Computed values

At the DD-RSH-CAM level, Ca on Si's site in alpha-Si3N4 in P31c (site 6c at 0.08 0.51 0) (remark: further charges may be stable) shows a charge-state transition level (+4/+1) referenced to the VBM of 1.25 eV, a charge-state transition level (+4/+1) under the CBM of 6.04 eV, a charge-state transition level (+1/0) referenced to the VBM of 1.43 eV, a charge-state transition level (+1/0) under the CBM of 5.87 eV, a charge-state transition level (0/-1) referenced to the VBM of 1.83 eV and a charge-state transition level (0/-1) under the CBM of 5.47 eV. According to HSE06 hybrid DFT, a hydrogen interstitial defect (H(i)) in Sn2O(CN2) in Pccn, #56 has a charge-state transition level (+1/-1) referenced to the VBM of 1.18 eV and a charge-state transition level (+1/-1) under the CBM of 0.82 eV.